Computed values

With PBEsol ΔSCF on r²SCAN+rVV10 geometries, we obtain for a surface W atom (bonded to H and 10 W, and to Ta of the adsorbate; 0.1 Å above the adsorbate-free surface's top heavy atom) beside intact adsorbed Ta(NMe2)5 on bare W(110) (coverage 0.88 per nm²) (remark: its lab check passed, but had no case like this; partly dissociated, with a bond stretched by over 18%; at best metastable, as a reacted form is lower) a W 4f7/2 BE (vs. E_F, one-point calibration to experiment) of 31.23 eV and a W 4f7/2 binding energy shift relative to the substrate peak of -0.17 eV.